Calculated properties

A surface Si atom (bonded to 3 Si, and to O of the adsorbate; level with the adsorbate-free surface's top heavy atom) beside reacted acetylacetone (enol) (turned into C5H9O2 (with H from the slab, on Si)) on Si(111) surface with each outermost Si atom capped by one H atom (coverage 0.87 per nm²) was studied in HSE06 ΔSCF on r²SCAN+rVV10 geometries (remark: other products may be lower), where its silicon 2p3/2 ionisation energy referred to the adsorbate-free surface's vacuum level after calibration against a single measured line equals 104.86 eV and its Si 2p3/2 binding energy shift relative to the substrate peak equals 0.80 eV.